Compound & Symmetry & System & Method & Remark & Result \\
\hline
MgNdCo2P2 & #164 & - & PBEsol & - & net magnetization 0.56 μB/atom \\
Nb3Au2 & #139 & +3% [100] uniaxial strain & PBEsol & without LO-TO splitting & ω_max(Γ) 245 cm^-1 \\
Sr4CaO5 & #87 & - & SevenNet-l3i5 (machine-learned potential) & - & B0 85 GPa \\
Ta & #229 & strained +4.5% in shear between [110] and [001] & mBEEF & doubtful & total energy per atom referenced to zero strain 7.641 meV per atom \\